Computed values

With PBEsol ΔSCF on r2SCAN+rVV10 geometries, we obtain for an F atom (bonded to S, and to Hf of the surface) of intact adsorbed SF4 on a-HfO₂ with OH coverage of 6.7 nm⁻² (coverage = 0.84/nm2) (remark: not checked against measurements; one small patch, and a learned potential made the glass) a F 1s BE relative to that of F bound to S in SF₄ vapor (1.66 Å from the adjacent heavy atom) of -2.81 eV.